DFT results

tetragonal ScRhCuSi2 (space group I-4m2, No. 119), neutral point defect Si_Rh, cell size N_atoms = 25 by HSE03 => near-Fermi-level density of states (DOS, window half-width ≈ 0.4 eV) 0.373 states/eV per atom
tetragonal Ti2WGe2 (space group P4/mbm, No. 127), vanadium substitutional on Ti, sublattice concentration 1/12 by HSE => near-Fermi-level density of states (DOS, window half-width ≈ 0.4 eV) 0.345 states/eV per atom
monoclinic TiNb2SiGe5 (space group C2, No. 5) by optB88-vdW => near-Fermi-level density of states (DOS, window half-width ≈ 0.4 eV) 0.325 states/eV per atom
orthorhombic Nb2MoAl (space group Ama2, No. 40) by BEEF-vdW => near-Fermi-level density of states (DOS, window half-width ≈ 0.4 eV) 1.133 states/eV per atom
monoclinic SnGeSi4C4 (space group Cm, No. 8) by GGA-PBEsol => near-Fermi-level density of states (DOS, window half-width ≈ 0.4 eV) 0.092 states/eV per atom, mixing enthalpy with respect to Cm SnGeSi8 and Cm SnGeC8 -301.6 meV per atom
6H-BaFeO3 (space group P63/mmc, No. 194), point defect Cd_Fe (site 2 of 2), sublattice concentration 1/6 by LDA+U => near-Fermi-level density of states (DOS, window half-width ≈ 0.4 eV) 0.167 states/eV per atom, spin polarisation in the vicinity of the Fermi level 60.46 %, cell spin magnetic moment 17.99 μ_B, max. atomic spin moment ms 4.099 μ_B
Nb3AsSe3 (space group P63/m), Pb substituting for As, 1 in 4 by r²SCAN => near-Fermi-level density of states (DOS, window half-width ≈ 0.4 eV) 0.450 states/eV per atom
monoclinic Hf2ZrNi4Si4 (space group C2/m, No. 12) by BEEF-vdW => near-Fermi-level density of states (DOS, window half-width ≈ 0.4 eV) 0.381 states/eV per atom